Computed values

Compound & Symmetry & System & Method & Theoretical band gap once filled with N [eV] \\
\hline
HfMoMn & Imma & - & r2SCAN meta-GGA & 0.00 \\
Fe3Pd13 & #123 & element: N & r2SCAN meta-GGA & 0.00 \\